chalcopyrite AlCuTe₂ | DSH | computed max. energy gap near EF 2.617 eV | computed gap between the highest occupied and lowest unoccupied levels 2.617 eV [observed: band gap = 2.06 eV (chalcopyrite, 300 K)]